Computed values

initially bare Ru(10-10), after adsorbing 13.1 Br per nm², 0.92 nm² cell
functional: r²SCAN+rVV10
remark: a rebuilt layer, which a real surface needn't reach; from a provisional projection; r2SCAN+rVV10's magnetism here may be an artefact
ICOHP_avg,before of retained Ru–Ru back bonds for surface Ru that ends up bonded to 1 added Br: -1.55 eV
mean ICOHP of the intact Ru–Ru back bonds after modification, for surface Ru bonded to 1 added Br: -1.56 eV